Computed values

Within DFT (PBEsol), tetragonal Cr₂ScGe₂ (No. 139) is found to have a net spin moment of 0.00 μB per atom.
cubic AlLiNiSc (No. 216) was studied in HSE06 hybrid DFT (remark: without LO-TO splitting), where its highest-frequency Γ mode without LO–TO splitting equals 439 1/cm.
antiperovskite SnSr₃O (No. 221) was studied in DFT (PBEsol), where its bulk modulus B0 equals 49 GPa.
orthorhombic SnI₂ (No. 62) was studied in r2SCAN meta-GGA, where its theoretical electronic band gap equals 2.29 eV. In the lab, SnI2 (C2/m) shows a band gap of 2.4 eV.